At the OFR2 level, ordered Y2NiSi0.5Ge1.5 [Cm, monoclinic] (remark: doubtful: it includes the strain energy of another functional's geometry) shows a ΔH_mix relative to Y2NiSi2 (C2/m) and Y2NiGe2 (C2/m) of 6.420 meV/atom. At the r2SCAN level, CaLaAgTe3 [P2_1/m, monoclinic] shows a hole eff. mass (directional harmonic avg.) of 0.449 m0, a modulus of rigidity (Hill average) of 21.07 GPa, an isotropic Young's modulus in the Voigt–Reuss–Hill (VRH) scheme of 53.64 GPa, a ν (Hill average) of 0.273, a vL (polycrystal) of 3.406 km s⁻¹ and an aggregate shear-wave velocity VS of 1.904 km s⁻¹.